Computed values

Hf₃InN (No. 63), neutral V_Hf (14-fold site), 30-atom cell, from the pure elements by HSE06 hybrid DFT (remark: doubtful: it includes the strain energy of another functional's geometry) → formation energy 2.63 eV